DFT results

1. La3Pd2Ag9 (space group Immm): r²SCAN formation energy per atom -0.31 eV/atom
2. Cd2GeAs4 (space group Pnma): r²SCAN ΔE(VB1–VB2) 0.20 eV